We ran DFT-r2SCAN on Ni2Sb2Sc in P4/nmm, #129 and found that its ΔE_f is -0.41 eV atom⁻¹.
We ran DFT-r2SCAN on SrLa2Te4 in I-42d and found that its ΔE_f is -1.92 eV atom⁻¹.
We ran DFT-r2SCAN on As24Co23Rh24W in Pm, #6 and found that its ΔE_f is -0.23 eV atom⁻¹.
When AuCdRb2 in Cmcm, #63 is calculated with r²SCAN+rVV10, the ΔE_f is -0.13 eV atom⁻¹.
When NSc2Zr in Immm, #71 is calculated with DFT-r2SCAN, the ΔE_f is -1.00 eV atom⁻¹.
When Bi7InSb8O32 in C2 is calculated with DFT-r2SCAN, the ΔE_f is -1.50 eV atom⁻¹.
We ran r²SCAN+rVV10 on CoAs2O6 in P-31m and found that its ΔE_f is -1.38 eV atom⁻¹.
When Fe3Si2 in R-3m, #166 is calculated with DFT-r2SCAN, the ΔE_f is -0.18 eV atom⁻¹.